At the DFT-LDA level, Ru substituting for Al (next to 8 Al and 3 Mn) in gamma2-Mn5Al8 [R3m] (1 in 16) (remark: doubtful) shows a DOS near EF (about ±0.4 eV) of 0.855 states/eV per atom, a spin polarization near the Fermi level of -16.66 %, a total spin magnetic moment of the cell of 14.22 μ_B and a max. atomic spin moment ms of 2.475 μ_B.

At the vdW-DF2 level, the (0001) face of Fe-Co compound Fe7Co2 [P-3m1, #164] (t_film = 14.6 Å) shows a DOS near EF (about ±0.2 eV) of 0.646 states/eV per atom, a spin polarization near the Fermi level of -51.08 % and a max. atomic spin moment ms of 3.001 μ_B.

At the hybrid DFT (HSE06) level, HfTe3Se [Ama2, #40] shows a DOS near EF (about ±0.4 eV) of 0.114 states/eV per atom and a ΔE_mix vs. P4/mcc HfTe4 and P4/mcc HfSe4 of 4.165 meV atom⁻¹.

According to DFT-LDA, a Ca substitutional on Y (CaY) (16-fold site) in Y-Ru-Ga compound Y3Ru3Ga8 [C2/m, #12] (1 out of 6) has a DOS near EF (about ±0.4 eV) of 0.530 states/eV per atom.

At the DFT (r2SCAN) level, a P substitutional on O (PO) (site 1 of 3) in InWO4F [C2/m, #12] (1 out of 16) shows a total spin magnetic moment of the cell of 1 μ_B and a max. atomic spin moment ms of 0.464 μ_B.

At the hybrid DFT (HSE06) level, the (100) surface of Hg5Se2Te3 [I-4m2] (4.5 Å film) shows an E_vac − E_CBM of 3.8 eV.

At the AM05 level, Mn substituting for Si (site 1 of 7) in 21R-SiC [R3m] (14.3% Mn) (remark: doubtful: the moment doesn't fit the electron count, so bands are partly filled on this k-mesh) shows a computed E_LUMO − E_HOMO of 0.000 eV.

At the hybrid DFT (HSE06) level, Cs2AuP [Cmcm] shows a computed energy band gap of 1.4 eV.